Simulation summary

According to r²SCAN, an O atom (bonded to 1 In, 2 Ga and 1 Zn; 2.67 Å from the defect) at an O vacancy (charge +2; the missing O was bonded to 2 In, 1 Ga and 1 Zn; nearest metals In at 2.3 Å, Zn at 2.5 Å, In at 3.0 Å, Ga at 3.3 Å and Ga at 3.4 Å) in amorphous InGaZnO4 (cooled at 270 K/ps) (remark: not checked against measurements; a learned potential made the glass; includes a lasting rearrangement of the glass; without the cell's charged background, about 0.2 eV higher per unit of positive charge; with the core hole its sign may differ) has an O 1s binding energy shift in the initial-state approximation, relative to the O mean in the pristine film of 1.00 eV and an O 1s BE shift (initial state only, same atom, defective minus pristine) of 0.40 eV.